Calculated properties

compound  symmetry  case  theory  remark  result
cubic copper (Cu)  No. 225  cleavage through a sheet of Sc on Cu sites in the (111) plane, 4.52 Sc per nm² or 1 per 4 primitive cells of the plane, neutral cell, cut between atomic planes 2.06 Å apart  DFT-r2SCAN  not checked against measurements  change in work of separation per Sc solute atom vs. the undoped crystal, without surface relaxation -0.36 eV; critical cleavage stress σ<sub>c</sub> for rigid separation 19.9 GPa; relative shift of the maximum traction from the pure-crystal value -10.5 %
Co  P63/mmc  cleavage through a sheet of Sc on Co sites in the (0001) plane, 4.78 Sc per nm² or 1 per 4 primitive cells of the plane, neutral cell, cut between atomic planes 1.98 Å apart  RPBE on rescaled PBEsol geometries  not checked against measurements  change in work of separation per Sc solute atom vs. the undoped crystal, without surface relaxation -0.37 eV; maximum traction under rigid separation (estimated at the PBEsol peak-traction opening) 25.8 GPa; relative change in maximum cleavage stress compared with the pristine crystal, estimated at the PBEsol peak-stress separation -10.9 %